Q: What does r²SCAN give for nowackiite (Cu6Zn3As4S12)?
A: The Fröhlich α for holes is 0.37 and the Fröhlich coupling constant α_e is 0.36.

Q: What does r²SCAN give for skutterudite IrSb3?
A: The Fröhlich α for holes is 0.066 and the Fröhlich coupling constant α_e is 0.11.